Calculated properties

## Cu3Y2AlO6 (space group C2/m, #12)
PBEsol+U results
remark: doubtful: it includes the strain energy of another functional's geometry
energy of mixing from CuAlO2 and CuYO2 in the R-3m structure: 68.56 meV/atom